crystal; space group; system; functional; remark; result
In3N2As; No. 8; neutral In vacancy defect (Vac_In) (site 4 of 6), 36 atoms per supercell; r2SCAN+D4; -; DOS within ~0.4 eV of E_F 0.246 states/eV per atom
AuCuSn2; No. 164; neutral Cu vacancy defect (Vac_Cu) (next to 1 Au, 1 Cu and 6 Sn), 36-atom supercell, referenced to the pure elements; PBEsol; -; E_form 0.37 eV
Fe2Pt2PdNi3; No. 99; neutral Ni vacancy defect (Vac_Ni) (next to 4 Fe, 4 Ni and 4 Pt), 32-atom supercell, referenced to the pure elements; r2SCAN; doubtful: it includes the strain energy of another functional's geometry; E_form 1.56 eV
Ta3AlB8; P6/mmm; -; r2SCAN; -; "lattice parameter a 3.045 angstrom; length of lattice vector c 13.46 angstrom"
MgZrSb; No. 129; (100) surface plane, t_film = 10.8 Å; HSE12+SOC; -; electron work function 4.01 eV
Pd4Au5; -; (100) film, about 8 Å thick ({110} on the underlying cubic axes); LDA; -; DOS within ~0.2 eV of E_F 0.854 states/eV per atom
CaInF6; No. 225; (001) surface plane, t_film = 8.6 Å; PBEsol; -; DOS within ~0.2 eV of E_F 2.239 states/eV per atom
ZrPdSi; Pnma; Bi substituting for Zr, 25% Bi; PBEsol; -; theoretical E_gap (HOMO-LUMO) 0.000 eV
Ca2Ni; P-1; -; HSE12s+SOC; -; theoretical bandgap energy 0.00 eV
MgCd6ZnSe8; No. 111; -; r2SCAN; -; "lattice parameter a 6.049 angstrom; length of lattice vector c 12.10 angstrom"
Zr6MnSn2; No. 189; neutral Mn on the Sn site (Mn_Sn), 27 atoms per supercell; PBEsol; -; "DOS within ~0.4 eV of E_F 1.129 states/eV per atom; spin polarization near the Fermi level 1.19 %; cell spin magnetic moment 2.574 Bohr magnetons; largest local magnetic moment (spin contribution) 3.159 Bohr magnetons"
Ca2CuGa3Al4; No. 115; neutral Ga vacancy defect (Vac_Ga) (5-fold site), 30 atoms per supercell; LDA; -; DOS within ~0.4 eV of E_F 0.333 states/eV per atom
BaGaGeH; P3m1; neutral Ge interstitial, 36-atom cell; r2SCAN; -; displacement d_max of the most displaced host atom 0.969 angstrom
LiCd2AlSe4; No. 82; -; HSE06; -; "theoretical largest E_g near the Fermi energy 2.692 eV; theoretical E_gap (HOMO-LUMO) 2.692 eV"
HfMoPt4Si6; No. 6; neutral O at an interstitial site (O_i), 24 atoms per supercell; r2SCAN; -; DOS within ~0.4 eV of E_F 0.217 states/eV per atom
Nb4InC2P; P-6m2; (11-20) surface, 6.4 Å film; HSE06; doubtful: it includes the strain energy of another functional's geometry; surface energy σ 2.54 J m-2
HfCuGe2; No. 129; Y-on-Hf substitution (Y_Hf), 1 out of 8; optPBE-vdW; -; DOS within ~0.4 eV of E_F 0.390 states/eV per atom
HfZr2S6; No. 162; two-dimensional structure, 3 layers thick; HSE06+D3; -; cleavage energy E_cl 0.25 J m-2
BSe; P-3m1; sheet, 2 layers; HSE06+D3; -; mean nearest-neighbour distance 1.882 angstrom
Hf2S; P63/mmc; -; optB88-vdW; -; DOS within ~0.4 eV of E_F 0.488 states/eV per atom
TaNbW6; No. 44; -; HSE12s; -; DOS within ~0.2 eV of E_F 0.306 states/eV per atom
MgHfPtPd; No. 216; (110) surface plane, t_film = 4.6 Å; HSE06; -; DOS within ~0.2 eV of E_F 0.479 states/eV per atom
Hf2Pt3Pd3; P63/mmc; neutral Pt-on-Pd antisite, 32-atom cell, from the pure elements; PBEsol; -; E_form -0.23 eV
Mg3BN3; No. 123; (110) surface plane, t_film = 4.4 Å; mTASK; -; ionization energy 3.75 eV